We ran PBE0-D3(BJ)//ωB97X-D3(BJ) on the gas-phase electron-impact dissociative ionization ZnS + e⁻ → S⁺ + Zn + 2e⁻ (remark: not checked against measurements) and found that its thermochemical threshold energy at 0 K is 11.80 eV.
We ran DFT (r2SCAN) on Cl on the Ni site at the Σ11 (113)[1-10] symmetric tilt grain boundary in fluorite NiSi2 (lowest-energy site, one solute atom per 0.72 nm²) and found that its shortest Cl-Si distance from the solute is 2.13 Å, its shortest Cl-Ni distance from the solute is 2.89 Å, its Bader charge of the Cl solute is -0.92 e and its Voronoi volume of the Cl solute is 17.9 Å³.
When MoCp(NH) adsorbed on Mo/N-terminated β-Mo2N(001) is calculated with optB88-vdW//rev-vdW-DF2 (remark: the same calculation in rev-vdW-DF2 missed its lab check), the formation energy (against Mo(s), CH4(g), NH3(g) and H2(g)) is 3.57 eV.
We ran DD-r²SCAN on N_O in monoclinic gallium(III) oxide (O site type: 3 × Ga at mean 1.91 Å, spin polarization 1 μB at q = +4 and 0 μB at q = +3) (remark: it has rearranged away from the named sites; the same atoms are lower as another defect; one charge is never the lowest (negative U); the spin is unsure) and found that its transition level above valence band (+4/+3) is 1.86 eV and its transition level below conduction band (+4/+3) is 3.68 eV.